Calculated properties

| Crystal | Case | Functional | Remark | Arrhenius activation energy of the reaction from the adsorbed state (250 °C) [eV] | Log10 of the rate constant of the reaction from the adsorbed state in s⁻¹ (250 °C) | Log10 of the reverse rate constant in s⁻¹ (250 °C) | Log10 of the forward rate per site in s⁻¹, ignoring the reverse reaction (250 °C) |
|---|---|---|---|---|---|---|---|
| SiOCH model surface of methylated a-SiO₂ (2.8 Si-CH₃/nm², 1.4 OH/nm²) | reaction O-H* + Ru(C6H6)(chd) → O-Ru(C6H6)(chd·H)* (Ru(C6H6)(chd) = (benzene)(1,3-cyclohexadiene)ruthenium) at a full inhibitor layer of (dimethylamino)trimethylsilane (bound by SiMe3(NMe2) + H* → SiC3H9* + C2H7N; 0.7 per nm²), 1.45 nm² supercell, gas pressure 10 Pa | transition-state theory on rev-vdW-DF2//r2SCAN+rVV10 | not checked against measurements; one patch of a glass that a learned potential made; the slab may have a lower form; with estimated vibrations | 1.67 | -4.6 | 3.3 | -13.9 |